Q: What does rev-vdW-DF2 give for the reaction Ru(acac)3* → Ru(CH3C(O)CHC(CH2)O)(acac)2* + H* on Ru(0001) precovered with 5.0 H per nm² (1.59 nm² cell, acac: acetylacetonate) (remark: the search may have missed a lower arrangement of the layer)?
A: The length of the breaking C-H bond in the transition state is 1.43 Å, the magnitude of the imaginary frequency at the transition state in the rigid-slab approximation is 760 1/cm, the transition-state net Bader charge of the adsorbate is -1.10 e and the ΔZPE‡ (forward) is -0.13 eV.